Within PBE, NiRu₂ in P3̄m1, no. 164 (remark: doubtful: it includes the strain energy of another functional's geometry) is found to have a formation energy from the elements of 0.2 eV/atom.

Within PET-MAD-S 1.6 (machine-learned potential), GeSi₂N₄ in P2₁/m, no. 11 is found to have a formation energy from the elements of -0.9 eV/atom.

Within vdW-DF-cx, ZrGeSi₄N₈ in P1, no. 1 (remark: doubtful: it includes the strain energy of another functional's geometry) is found to have a formation energy from the elements of -1.1 eV/atom.

SnSi₃O₈ in P2, no. 3 was studied in r2SCAN, where its formation energy from the elements equals -2.5 eV/atom.

Ga₃In₂As₅ in C2, no. 5 was studied in PBEsol, where its formation energy from the elements equals -0.3 eV/atom.

Within r2SCAN, double perovskite cesium silver antimony chloride (remark: doubtful: it includes the strain energy of another functional's geometry) is found to have a formation energy from the elements of -1.5 eV/atom.

CuCo₂ in P3̄m1, no. 164 was studied in PBE (remark: doubtful: it includes the strain energy of another functional's geometry), where its formation energy from the elements equals 0.1 eV/atom.

Within PET-OMat-S+D3(BJ) (machine-learned potential), W2S3Se in Cm is found to have a formation energy from the elements of -0.9 eV/atom.

Within PBE, double perovskite BiInCs₂Cl₆ is found to have a formation energy from the elements of -1.5 eV/atom.

PtPdRb₄C₄ in C2/m, no. 12 was studied in PET-OMat-S+D3(BJ) (machine-learned potential), where its formation energy from the elements equals 0.0 eV/atom.

Within WC, GaAlPN in I212121 is found to have a formation energy from the elements of -0.6 eV/atom.

TaHfSi₄ in P2₁/m, no. 11 was studied in PET-MAD-S 1.6 (machine-learned potential), where its formation energy from the elements equals -0.4 eV/atom.

Sn₂ZnMgO₆ in R3, no. 146 was studied in r2SCAN+D3(BJ), where its formation energy from the elements equals -2.1 eV/atom.

Within r2SCAN, TiLiO₂ in I4₁/amd, no. 141 is found to have a formation energy from the elements of -2.9 eV/atom.

When MgSiO3 (R-3) is measured, the formation enthalpy is -1509 kJ/mol (akimotoite, 298 K). akimotoite (magnesium metasilicate) was studied in PBE+D3 (remark: doubtful: it includes the strain energy of another functional's geometry), where its formation energy from the elements equals -2.8 eV/atom.

SnPbGe2 in Pmn21 was studied in PBEsol, where its formation energy from the elements equals 0.1 eV/atom.

Experiment gives NaNO2 (Imm2) a formation enthalpy of -359 kJ/mol, or -0.93 eV/atom (rhombic, 298 K). Within SevenNet-0 (machine-learned potential), sodium nitrite in Imm2, no. 44 is found to have a formation energy from the elements of -0.9 eV/atom.

Within vdW-DF-C09, a two-dimensional structure of SnHfS₂Se₂ in Pm, no. 6 (1L) (remark: doubtful: it includes the strain energy of another functional's geometry) is found to have a formation energy from the elements of -0.9 eV/atom.

Within PBE+D3(BJ), MgZnO2 in P3m1 (remark: doubtful: it includes the strain energy of another functional's geometry) is found to have a formation energy from the elements of -2.1 eV/atom.

Within LDA, Zn₂Li₂PAs in R3m, no. 160 (remark: doubtful: it includes the strain energy of another functional's geometry) is found to have a formation energy from the elements of -0.5 eV/atom.

Na3Ba3BiP2 in P-6 was studied in SevenNet-l3i5 (machine-learned potential), where its formation energy from the elements equals -0.8 eV/atom.

Within PBE, Sr₅P₃O₁₂ in P1̄, no. 2 is found to have a formation energy from the elements of -2.3 eV/atom.

Within PET-OMAD-S+D3(BJ) (machine-learned potential), AlIn₄P₃As₂ in R3m, no. 160 is found to have a formation energy from the elements of -0.2 eV/atom.

Within PBEsol, V₂Ti₂SiGe₃ in Fmm2, no. 42 is found to have a formation energy from the elements of -0.4 eV/atom.

In experiments on NiAl (Pm-3m), the formation enthalpy is -0.611 eV/atom (β′, 298 K). Within RPBE, B2 NiAl in Pm-3m (remark: doubtful: it includes the strain energy of another functional's geometry) is found to have a formation energy from the elements of -0.6 eV/atom.

Within PBE+D3(BJ), SnHfSe₄ in C2/m, no. 12 is found to have a formation energy from the elements of -0.8 eV/atom.

Experiment gives TiSi (Pnma) a formation enthalpy of -164.6 kJ/mol (298 K). Within PET-MAD-S 1.6 (machine-learned potential), titanium monosilicide in Cmmm, no. 65 is found to have a formation energy from the elements of -0.5 eV/atom.

SnC₂Si₉ in Cm, no. 8 was studied in PET-OMAD-S (machine-learned potential), where its formation energy from the elements equals 0.3 eV/atom.

Within MACE-MPA-0 (machine-learned potential), Hf4Ni4Si3Ge in P-43m is found to have a formation energy from the elements of -0.8 eV/atom.

As measured, Ga2O3 (C2/m) has a formation enthalpy of -1080 kJ/mol (298 K). Within PBE, Rh2O3(II)-type gallium oxide is found to have a formation energy from the elements of -1.8 eV/atom.

trirutile-type Bi₂MgO₆ was studied in LDA (remark: doubtful: it includes the strain energy of another functional's geometry), where its formation energy from the elements equals -1.6 eV/atom.

Within r2SCAN, Na2Ag3Cl5 in C2/m (remark: doubtful: it includes the strain energy of another functional's geometry) is found to have a formation energy from the elements of -1.2 eV/atom.